Computed values

ordered Ta₀.₅Nb₀.₅C [P4/mmm]
functional: PET-MAD-S 1.6 (machine-learned potential)
softest optical mode frequency at q = 0 (negative if unstable): 28.79 1/cm

ZnSbAsO [P4/nmm]
functional: SevenNet-0 (machine-learned potential)
softest optical mode frequency at q = 0 (negative if unstable): -154.9 1/cm

HfSSe [C2/m], shear strain of +3.6% between the [010] and [100] directions
functional: r²SCAN+rVV10
softest optical mode frequency at q = 0 (negative if unstable): 56.39 1/cm

LiRuIn₂ [Fm-3m]
functional: GGA-PBEsol
softest optical mode frequency at q = 0 (negative if unstable): 147.1 1/cm

Si, sheet
functional: TPSS
softest optical mode frequency at q = 0 (negative if unstable): -113.5 1/cm

Ge5As3 [Pm-3m]
functional: PET-OMAD-S (machine-learned potential)
softest optical mode frequency at q = 0 (negative if unstable): 13.18 1/cm

ordered In₀.₅Ga₀.₅P₀.₅As₀.₅ [Pmm2]
functional: PET-OMat-S (machine-learned potential)
softest optical mode frequency at q = 0 (negative if unstable): 68.35 1/cm

ordered Al₀.₅Ga₀.₅N [P3m1], (11-20) biaxial strain, ε = -3%
functional: PET-MAD-S 1.6 (machine-learned potential)
softest optical mode frequency at q = 0 (negative if unstable): 189.2 1/cm

HfRh₃ [Pm-3m]
functional: GGA-PBEsol
softest optical mode frequency at q = 0 (negative if unstable): 137.0 1/cm

HfTa₃C₄ [Pm-3m]
functional: GGA-PBE
softest optical mode frequency at q = 0 (negative if unstable): 147.5 1/cm

TlAlSb₂ [P-4m2]
functional: GGA-PBEsol
softest optical mode frequency at q = 0 (negative if unstable): 34.52 1/cm

HfSiGe₂O₈ [P-1]
functional: MACE-MPA-0 (machine-learned potential)
softest optical mode frequency at q = 0 (negative if unstable): 103.5 1/cm